We ran HISS on one N atom replacing one O atom in a-InGaZnO4 at a reduced density of 5.24 g/cm³ (at an O site with original bond lengths of 1.81 and 1.85 Å (Ga–O) and 2.01 Å (Zn–O)) (remark: a learned potential made the glass; not checked against measurements, and a related check on crystals missed; a single hole may be bound too weakly; one site in one model; may include the glass's own relaxation; includes a lasting rearrangement of the glass) and found that its (−/0) thermodynamic transition level below the conduction band edge is 0.78 eV and its acceptor ionization energy (−/0) is 2.60 eV.